According to PBEsol on r²SCAN+rVV10 geometries, a shorted capacitor of polar (Pca21) Hf0.5Zr0.5O2 (001) between Mo(110) electrodes (8 cation planes thick, ordered alloy, bcc Mo strained to fit the film, abrupt single-domain model, polarization counted from cubic fluorite, with La in place of all the outermost cations and 1/2 O removed for each outermost cation at its top interface, polarized toward the top interface) (remark: not checked against measurements) has a top-contact Schottky barrier for electrons minus that of the stoichiometric contact of 0.11 eV.

At the r2SCAN meta-GGA level, an antimony-for-aluminum substitution in α-aluminium oxide (R-3c, rhombohedral) (net charge -2, off-centre Sb in the optimised geometry) shows a Sb displacement from the ideal lattice site of 0.77 Å.

According to LAK on r²SCAN geometries, a Zn atom (neighbours O at 1.94, 1.98 and 2.08 Å; nearest metal In at 2.83 Å; 5.28 Å from the defect) with the most spin in its sphere at an O vacancy holding one H (charge 0; as H on metal; the missing O was bonded to 1 In and 3 Zn; nearest metals Zn at 1.7 Å, Zn at 1.9 Å, Zn at 2.6 Å, In at 2.7 Å and Ga at 3.2 Å) in amorphous InGaZnO₄ (a-InGaZnO₄) (remark: a learned potential made the glass; this form is never the stable one in HSE06) has a s-projected atomic spin population (PAW sphere) of 0.092 electrons, a p-electron spin moment of the atom within its PAW sphere of 0.071 electrons and a d-projected spin population within the atomic PAW sphere of 0.000 electrons.

At the r2SCAN meta-GGA level, calcium- and silicon-codoped wurtzite GaN, with 16.7% and 16.7% of cation sites occupied, respectively ((0001) thin film under -2% biaxial strain, one quasirandom Ga₃₂Ca₈Si₈N₄₈ supercell) (remark: the same calculation in r2SCAN+rVV10 missed its lab check) shows an in-plane optical dielectric constant (perpendicular to c) of 5.22 and an out-of-plane optical dielectric constant (parallel to c) of 5.45.

At the r²SCAN+rVV10 level, a shorted PbTiO₃-based FeCAP (P4mm phase, (001) orientation) with Pt(001) electrodes (17 cation planes thick, ending in TiO2, at -2% biaxial strain, fcc Pt strained to fit the film, abrupt single-domain model, at the interface that the polarization points away from) (remark: not checked against measurements) shows a density of atomic contacts across the interface between film-side O and electrode-side Pt of 13.8 per nm², a shortest contact distance between film O and electrode Pt atoms of 2.05 Å, a mean separation of film O and electrode Pt atoms in contact across the interface of 2.05 Å, a density of atomic contacts across the interface between film-side Ti and electrode-side Pt of 27.7 per nm², a shortest contact distance between film Ti and electrode Pt atoms of 3.11 Å and a mean separation of film Ti and electrode Pt atoms in contact across the interface of 3.11 Å.

According to transition-state theory on r²SCAN+rVV10, the reaction imidazole → C3H3N2* + H* (by C-H scission, with the H going to the surface's N) on bare (100) face of TiN (1.16 nm² slab cell, gas phase at 10 Pa) (remark: this method missed its lab check on sticking probabilities; its electronic state is in doubt; the product can fall back, so it assumes a further step that takes 1 s; with estimated vibrations) has a log10(r_net / s⁻¹) per site at 150 °C, competing reactions neglected of -8.2, a log10(r_net / s⁻¹) per site at 250 °C, competing reactions neglected of -9.0, a log10(r_net / s⁻¹) per site at 350 °C, competing reactions neglected of -9.6 and a log10(r_net / s⁻¹) per site at 450 °C, competing reactions neglected of -10.0.

At the r2SCAN meta-GGA level, As substituted for Si at the (211) twin boundary of C11b-type MoSi₂ (Γ = 1/0.85 atoms/nm²) (remark: not checked against measurements) shows a Rice-Wang ΔW_sep per solute, no solute migration to a better surface site after cleavage (< 0 embrittling) of -0.37 eV, a solute-induced change in work of separation, without solute migration to a more stable surface site of -0.07 J m⁻² and a free surface segregation energy E_seg (bulk MoSi₂ substitutional reference, solute not moved from its as-cleaved site, exothermic negative) of -0.86 eV.

According to PBE0-D3(BJ)//ωB97X-D3(BJ), the ionizing electron collision that splits a free BaCl molecule to give Cl + Ba⁺ + 2e (remark: not checked against measurements) has a thermochemical threshold at 0 K of 9.89 eV.